Q: What does MACE-MPA-0 (machine-learned potential) give for Co3 Ni3 Ru2 Ta2 Ti2 (R3m)?
A: The heat of formation is -0.27 eV per atom.

Task: estimate the HSE06 result for Ge7 Si1 Sn8 (P3m1).
Answer: density of states N(E) averaged over approximately EF ± 0.4 eV 0.072 states/eV per atom

Task: estimate the MACE-MPA-0 (machine-learned potential) result for Ba2CuAsBi (Cmc21).
Answer: heat of formation -0.75 eV per atom

Task: estimate the SCAN result for O1 Pt2 Zr2 (P4/mmm).
Answer: density of states N(E) averaged over approximately EF ± 0.2 eV 0.659 states/eV per atom

Task: estimate the HSE06 result for Y2ScGaN4 (Pmm2).
Answer: calculated Eg 1.62 eV

In experiments on Al2Cu (I4/mcm), the formation enthalpy is -9.75 kcal/mol (298 K).
Q: What does r2SCAN give for θ-Al₂Cu?
A: The heat of formation is -0.16 eV per atom.

Q: What does PBEsol give for Ag2 Hg1 S2 Se2 Sn1 (Amm2)?
A: The reflectance at 589 nm is 27.01 %, the index of refraction at 589 nm is 2.782, the index of refraction at 193 nm is 1.997 and the optical constant k at λ = 193 nm is 1.821.

Q: What does r2SCAN give for Ba3 Ce4 O9 (R3) (remark: doubtful: it includes the strain energy of another functional's geometry)?
A: The heat of formation is -3.35 eV per atom.

Task: estimate the SevenNet-l3i5 (machine-learned potential) result for Co1 Pt1 Si1 (P6₃/mmc).
Answer: arithmetic mean of the Voigt and Reuss shear moduli 54.19 GPa, Young's modulus E in the Hill approximation 152.5 GPa, stiffness matrix element C11 361.3 GPa, stiffness matrix element C12 272.5 GPa, stiffness matrix element C13 222.3 GPa and stiffness matrix element C33 323.1 GPa

Q: What does LDA (VWN) give for Au2 La3 (P4/mbm) (remark: doubtful: it includes the strain energy of another functional's geometry)?
A: The energy relative to the I4/mmm phase is -28.04 meV atom⁻¹.

Task: estimate the PBEsol result for Mg1 O2 Sn1 (Pmmn) (remark: doubtful).
Answer: hole effective mass (harmonic mean over directions) 0.939 m0

Task: estimate the PBEsol result for alpha-Na₂UO₄ (remark: without LO-TO splitting).
Answer: highest phonon wavenumber at q = 0 (without LO–TO splitting) 747 1/cm